With r2SCAN, we obtain for Mg2GeSe4 [Fd-3m] (-0.75% biaxial strain in the (001) plane) a volume of 23 Å³ per atom.

Calculations on ZrTeSe4 [#12] (-3% (100) biaxial strain) with HSE06+D3 yield a volume of 26 Å³ per atom.

With HSE06, we obtain for NbSrNO2 [#46] a volume of 13 Å³ per atom.

Calculations on V3Ta3Ti2 [#71] (at p = 10 GPa) with PET-OMat-S (machine-learned potential) yield a volume of 15 Å³ per atom.

Calculations on GaInPAs [#25] (+1.6% (001) biaxial strain) with HSE06 yield a volume of 25 Å³ per atom.

Calculations on Lu2Br5 [P21/m] with r2SCAN+D3(BJ) yield a volume of 28 Å³ per atom.

Calculations on AlRh2W [#123] (+2% (100) biaxial strain) with HSE06 yield a volume of 14 Å³ per atom.

With GAM, we obtain for CdIn7 [Fm-3m] a volume of 27 Å³ per atom.

Calculations on MgCdSSe [R3m] (-0.75% uniaxial strain along [0001]) with r2SCAN yield a volume of 26 Å³ per atom.

Calculations on Si5Ge6C [P3m1] (-0.75% uniaxial strain along [0001]) with r2SCAN yield a volume of 20 Å³ per atom.

Calculations on WTiS2Se2 [#164] with r2SCAN+D3(BJ) yield a volume of 20 Å³ per atom.

With PET-OMAD-S (machine-learned potential), we obtain for NaLuTe2 [P3m1] (P3m1 order with 38% unlike pairs) a volume of 30 Å³ per atom.